crystal  symmetry  case  method  remark  formation energy [eV]
Ti3Al4C6  R-3m, rhombohedral  neutral aluminum antisite on the titanium site (site 1 of 2), 52-atom cell, from the pure elements  HSE06  doubtful: it includes the strain energy of another functional's geometry  3.53
AuNa3K2O4  C2/m, monoclinic  neutral vacancy on the sodium sublattice (site 1 of 2), 30-atom cell, from the pure elements  vdW-DF2  doubtful: it includes the strain energy of another functional's geometry  3.22
Ca2NiZn7  P-4m2  neutral Zn vacancy (site 1 of 5), 30-atom cell, from the pure elements  PBEsol  doubtful  0.44
Pt5Se6Te4  P-1  neutral Pt-on-Te antisite (site 1 of 2), 30-atom cell, from the pure elements  HSE06  doubtful: it includes the strain energy of another functional's geometry  1.13
Ge3Sb2Se3Te3  P1, triclinic  neutral vacancy on the germanium sublattice (site 2 of 3), 33-atom cell, from the pure elements  HSE06  doubtful: it includes the strain energy of another functional's geometry  1.08
Co2Te2ClBr  Pmm2, orthorhombic  neutral tellurium antisite on the cobalt site (next to 2 Br and 4 Te), 24-atom cell, from the pure elements  LDA  doubtful: it includes the strain energy of another functional's geometry  0.83
cubic barium difluoride  Fm-3m, cubic  neutral hydrogen interstitial, 24-atom cell, Ba-rich  LDA  -  2.04
Pd2PtSc  P4/mmm, tetragonal  neutral palladium antisite on the scandium site, 32-atom cell, from the pure elements  r²SCAN+SOC  doubtful: it includes the strain energy of another functional's geometry  3.89
TlBr (thallous bromide)  Cmcm, orthorhombic  neutral vacancy on the bromine sublattice, 24-atom cell, Br-rich  SCAN  doubtful: it includes the strain energy of another functional's geometry  3.09
Y8Sb3PTe4  R-3m, rhombohedral  neutral antimony antisite on the yttrium site (next to 3 Sb and 3 Te), 32-atom cell, from the pure elements  SevenNet-0 (machine-learned potential)  -  2.27
BiZnCu  F-43m, cubic  neutral vacancy on the copper sublattice, 24-atom cell, from the pure elements  r²SCAN+SOC  doubtful  -0.24
AlGa3P3As  Pmm2, orthorhombic  neutral arsenic antisite on the phosphorus site (site 4 of 6), 32-atom cell, from the pure elements  PBEsol  -  0.26
ZnTe (zinc telluride)  P-3m1, trigonal  neutral hydrogen interstitial, 36-atom cell, Zn-rich  r²SCAN+D4  doubtful  1.88
InAg3  C2/m, monoclinic  neutral vacancy on the silver sublattice (site 1 of 3), 32-atom cell, In-rich  r²SCAN  -  0.55
Mo5CuAl2  P-4m2  neutral Cu vacancy, 32-atom cell, from the pure elements  PET-OMat-S (machine-learned potential)  -  1.56
Si5C7  Pmm2  neutral Si-on-C antisite (site 6 of 7), 48-atom cell, Si-rich  PBEsol  -  1.54